First-principles data

At the DD-RSH-CAM with spin-orbit coupling level, PtGeS [Pca2$_{1}$] shows a calculated difference between the lowest direct and fundamental band gaps (E$_{dir}$ − E$_{g}$) in DD-RSH-CAM of 0.55 eV.
According to DD-RSH-CAM with spin-orbit coupling, Cd$_{2}$TiO$_{4}$ [Fd$\bar{3}$m] has a calculated difference between the lowest direct and fundamental band gaps (E$_{dir}$ − E$_{g}$) in DD-RSH-CAM of 0.00 eV.
At the DD-RSH-CAM with spin-orbit coupling level, Al$_{2}$SiTe [I$\bar{4}$2d] shows a calculated difference between the lowest direct and fundamental band gaps (E$_{dir}$ − E$_{g}$) in DD-RSH-CAM of 0.00 eV.
According to DD-RSH-CAM, chalcopyrite magnesium silicon phosphide has a calculated difference between the lowest direct and fundamental band gaps (E$_{dir}$ − E$_{g}$) in DD-RSH-CAM of 0.00 eV.